DFT results

[CCSD(T)//ωB97X-D3(BJ)] gas-phase DI process e⁻ + GaH2(OH) → 2e⁻ + GaH2⁺ + OH (remark: not checked against measurements): thermochemical threshold at 0 K = 11.67 eV
[PBE0-D3(BJ)//ωB97X-D3(BJ)] NH2⁺ + B + 2e⁻ fragmentation channel of gas-phase B(NH2) under electron ionization (remark: not checked against measurements): thermochemical threshold at 0 K = 16.63 eV
[ωB97M-V//ωB97X-D3(BJ)] reaction Ge(GeH3)Cl3(g) + e⁻ → GeCl3⁻(g) + GeH3⁺(g) + e⁻ (remark: not checked against measurements): thermochemical threshold at 0 K = 6.84 eV
[B2GP-PLYP-D3(BJ)//ωB97X-D3(BJ)] the gas-phase dissociative ionization e⁻ + nPrSH → CH3CH2CH2S⁺ (rearranged) + H + 2 e⁻, parent molecule: 1-propanethiol (remark: not checked against measurements): thermochemical threshold at 0 K = 10.51 eV
[B2GP-PLYP-D3(BJ)//ωB97X-D3(BJ)] the gas-phase dissociative electron attachment e⁻ + BBrI2 → BI2 + Br⁻ (remark: not checked against measurements): thermochemical threshold at 0 K = 0.90 eV
[PBE0-D3(BJ)//ωB97X-D3(BJ)] gas-phase dissociative ionization e⁻ + InMe3(OH2) → InMe3 + H2O⁺ + 2 e⁻ (remark: not checked against measurements): thermochemical threshold at 0 K = 12.76 eV
[B2GP-PLYP-D3(BJ)//ωB97X-D3(BJ)] dissociative attachment process e + GeO2 → O⁻ + GeO in the gas phase (remark: not checked against measurements): thermochemical threshold at 0 K = 1.58 eV
[ωB97M-V//ωB97X-D3(BJ)] gas-phase dissociative electron attachment e⁻ + MoCl(OMe) → Mo(OMe)⁻ + Cl (remark: not checked against measurements): thermochemical threshold at 0 K = 3.60 eV
[CCSD(T)//ωB97X-D3(BJ)] the gas-phase ion-pair formation e⁻ + ZnClI → ZnI⁺ + Cl⁻ + e⁻ (remark: not checked against measurements): thermochemical threshold at 0 K = 9.11 eV
[r2SCAN-D4//ωB97X-D3(BJ)] gas-phase dissociative electron attachment e⁻ + SiH3(CH2SiMe3) → SiH3⁻ + CH2SiMe3 (remark: not checked against measurements): thermochemical threshold at 0 K = 2.17 eV
[CCSD(T)//ωB97X-D3(BJ)] gas-phase dissociative electron attachment e⁻ + AlCl2(OEt) → AlCl(OEt) + Cl⁻ (remark: not checked against measurements): thermochemical threshold at 0 K = 1.52 eV
[PBE0-D3(BJ)//ωB97X-D3(BJ)] the gas-phase dissociative ionization e⁻ + SiF(OH)2 → SiF(OH) + OH⁺ + 2 e⁻ (remark: not checked against measurements): thermochemical threshold at 0 K = 16.38 eV
[r2SCAN-D4//ωB97X-D3(BJ)] the gas-phase dissociative ionization e⁻ + NiPr → CH3CHN⁺ (rearranged) + CH3 + 2 e⁻, parent molecule: isopropylnitrene (remark: not checked against measurements): thermochemical threshold at 0 K = 7.35 eV
[r2SCAN-D4//ωB97X-D3(BJ)] gas-phase OH⁺ formation via e⁻ + BF(OH)2 → BF(OH) + OH⁺ + 2e⁻ (remark: not checked against measurements): thermochemical threshold at 0 K = 19.08 eV
[PBE0-D3(BJ)//ωB97X-D3(BJ)] gas-phase ion-pair formation e⁻ + AlMe2(NEt2) → AlMe2⁻ + NEt2⁺ (rearranged) + e⁻ (remark: not checked against measurements): thermochemical threshold at 0 K = 8.19 eV
[ωB97M-V//ωB97X-D3(BJ)] gas-phase DEA reaction HfCl2(NH2) + e⁻ → HfCl(NH2)⁻ + Cl (remark: not checked against measurements): thermochemical threshold at 0 K = 4.49 eV
[r2SCAN-D4//ωB97X-D3(BJ)] gas-phase electron-impact dissociative ionization ReCl4 + e⁻ → Cl⁺ + ReCl3 + 2e⁻ (remark: not checked against measurements): thermochemical threshold at 0 K = 16.49 eV
[CCSD(T)//ωB97X-D3(BJ)] OsOF⁺ + F + 2e⁻ channel in electron ionization of gaseous OsOF2 (remark: not checked against measurements; some of this molecule's thresholds have a large triples correction; a ground state's spin is unsure): thermochemical threshold at 0 K = 14.30 eV
[PBE0-D3(BJ)//ωB97X-D3(BJ)] gas-phase dissociative ionization e⁻ + CoMe(CO) → Co(CO)⁺ + CH3 + 2 e⁻ (remark: not checked against measurements): thermochemical threshold at 0 K = 9.59 eV
[CCSD(T)//ωB97X-D3(BJ)] the gas-phase dissociative electron attachment e⁻ + MoEtCl → MoCl + C2H5⁻ (remark: not checked against measurements): thermochemical threshold at 0 K = 2.78 eV
[ωB97M-V//ωB97X-D3(BJ)] the gas-phase dissociative electron attachment e⁻ + SiCl2(NEt2) → SiCl2 + NEt2⁻ (remark: not checked against measurements): thermochemical threshold at 0 K = 1.43 eV
[r2SCAN-D4//ωB97X-D3(BJ)] the gas-phase dissociative electron attachment e⁻ + ZnH(NHtBu) → Zn(NHtBu)⁻ + H (remark: not checked against measurements): thermochemical threshold at 0 K = 2.19 eV
[CCSD(T)//ωB97X-D3(BJ)] the gas-phase dissociative ionization e⁻ + NiCl2(AsH3) → NiCl2 + AsH3⁺ + 2 e⁻ (remark: not checked against measurements): thermochemical threshold at 0 K = 10.33 eV
[r2SCAN-D4//ωB97X-D3(BJ)] the gas-phase dissociative ionization e⁻ + SnH3 → SnH2 + H⁺ + 2 e⁻ (remark: not checked against measurements): thermochemical threshold at 0 K = 15.76 eV
[CCSD(T)//ωB97X-D3(BJ)] gas-phase electron-impact dissociative ionization GaH2I + e⁻ → H⁺ + GaHI + 2e⁻ (remark: not checked against measurements): thermochemical threshold at 0 K = 16.88 eV
[CCSD(T)//ωB97X-D3(BJ)] the gas-phase dissociative electron attachment e⁻ + GeCl(OH)2 → Ge(OH)2⁻ + Cl (remark: not checked against measurements): thermochemical threshold at 0 K = 1.73 eV
[CCSD(T)//ωB97X-D3(BJ)] gas-phase dissociative ionization e⁻ + MoCl2(NCMe) → MoCl2⁺ + MeCN + 2 e⁻, NCMe: acetonitrile (remark: not checked against measurements; some of this molecule's thresholds have a large triples correction): thermochemical threshold at 0 K = 10.34 eV
[r2SCAN-D4//ωB97X-D3(BJ)] the gas-phase ion-pair formation e⁻ + Ga(iPr) → Ga⁺ + iPr⁻ + e⁻ (remark: not checked against measurements): thermochemical threshold at 0 K = 8.60 eV
[r2SCAN-D4//ωB97X-D3(BJ)] dissociative attachment process e + NiCl2(PH3) → Cl⁻ + NiCl(PH3) in the gas phase (remark: not checked against measurements): thermochemical threshold at 0 K = -0.42 eV
[PBE0-D3(BJ)//ωB97X-D3(BJ)] gas-phase ion-pair formation e⁻ + AlCl3(SMe2) → AlCl2(SMe2)⁺ + Cl⁻ + e⁻ (remark: not checked against measurements): thermochemical threshold at 0 K = 7.68 eV
[PBE0-D3(BJ)//ωB97X-D3(BJ)] the gas-phase dissociative electron attachment e⁻ + SiEt3Cl → SiEt3⁻ + Cl (remark: not checked against measurements): thermochemical threshold at 0 K = 4.12 eV
[r2SCAN-D4//ωB97X-D3(BJ)] gas-phase dissociative ionization e⁻ + OtBu → Me2CO⁺ + CH3 + 2 e⁻, parent molecule: tert-butoxyl radical (remark: not checked against measurements): thermochemical threshold at 0 K = 9.37 eV